First-principles data

| Compound | Case | Functional | Remark | Result |
|---|---|---|---|---|
| parallel bilayer of CdCl2 on HfSe2 with its upper layer shifted 5/6 of the cell's long diagonal from AbC CaB stacking | sites lettered from the bottom, anions in capitals, strained to a common lattice, AbC AbC is at 1/3 | r²SCAN+rVV10 | not checked against measurements | relative energy with respect to AbC AbC stacking 42.29 meV per unit cell; spacing of the atomic planes bounding the van der Waals gap 3.470 angstrom; electrostatic potential step Δφ across the slab (vacuum above minus below) 57.1 mV |
| a bilayer of ZrSSe (Se-Zr-S from the bottom) on ZrSSe (S-Zr-Se from the bottom) midway between AbC AbC and AbC BcA stacking | sites lettered from the bottom, anions in capitals | HSE06-D3(BJ) on r²SCAN+rVV10 geometries | not checked against measurements; sensitive to the layer spacing, which this method didn't relax | relative energy with respect to AbC AbC stacking 45.38 meV per unit cell |
| HfSe₂-supported ZrSSe layer (S-Zr-Se bottom to top) in the registry halfway between AbC AbC and AbC BcA | sites lettered from the bottom, anions in capitals, strained to a common lattice | HSE06-D3(BJ) on r²SCAN+rVV10 geometries | not checked against measurements; sensitive to the layer spacing, which this method didn't relax | relative energy with respect to AbC AbC stacking 39.89 meV per unit cell |
| parallel bilayer of CdCl₂ on SnSe₂ midway between AbC AbC and AbC BcA stacking | sites lettered from the bottom, anions in capitals, strained to a common lattice | rev-vdW-DF2 | not checked against measurements; sensitive to the choice of valence shells | relative energy with respect to AbC AbC stacking 15.05 meV per unit cell; spacing of the atomic planes bounding the van der Waals gap 3.202 angstrom |
| parallel bilayer of CdI₂-type ZnBr₂ on SnS₂ in AbC BcA stacking | sites lettered from the bottom, anions in capitals, strained to a common lattice | rev-vdW-DF2 | not checked against measurements; sensitive to the choice of valence shells | relative energy with respect to AbC AbC stacking 6.51 meV per unit cell; spacing of the atomic planes bounding the van der Waals gap 3.168 angstrom |
| bilayer of PtSSe (S-Pt-Se from the bottom) with its upper layer shifted 1/6 of the cell's long diagonal from AbC CaB stacking | sites lettered from the bottom, anions in capitals, AbC AbC is at 1/3 | r²SCAN+rVV10 | not checked against measurements | relative energy with respect to AbC AbC stacking 72.36 meV per unit cell; spacing of the atomic planes bounding the van der Waals gap 3.435 angstrom; electrostatic potential step Δφ across the slab (vacuum above minus below) 1321.2 mV |
| ZrSSe (Se/Zr/S, bottom to top) atop monolayer ZrSe₂, AbC CaB stacking | sites lettered from the bottom, anions in capitals, strained to a common lattice | DFT-LDA | not checked against measurements; rough, as the gap is nearly or fully closed | relative energy with respect to AbC AbC stacking 96.37 meV per unit cell; spacing of the atomic planes bounding the van der Waals gap 3.452 angstrom; electrostatic potential step Δφ across the slab (vacuum above minus below) 96.5 mV |
| HfS₂-supported HfSSe layer (S-Hf-Se bottom to top) in the registry halfway between AbC AbC and AbC BcA | sites lettered from the bottom, anions in capitals, strained to a common lattice | DFT-LDA | not checked against measurements | relative energy with respect to AbC AbC stacking 30.43 meV per unit cell; spacing of the atomic planes bounding the van der Waals gap 2.979 angstrom; electrostatic potential step Δφ across the slab (vacuum above minus below) -28.5 mV |